Computed values

[rev-vdW-DF2] CH3CH(CH2)NC(CH2)N adsorbed on Ni/Si-terminated NiSi(111): minimum adsorbate–surface C–Si distance = 1.94 Å, minimum adsorbate–surface N–Si distance = 1.74 Å, minimum adsorbate–surface N–Ni distance = 1.94 Å, max. C-C bond length (adsorbate) = 1.55 Å, length of the longest C-N bond within the adsorbed species = 1.47 Å